Calculated properties

formula; space group; case; theory; computed band-gap energy [eV]
Ag1 Cu1 In8 Ni2; P422, no. 89; (110)-oriented surface, 9.3 Å film; DFT-r2SCAN; 0.00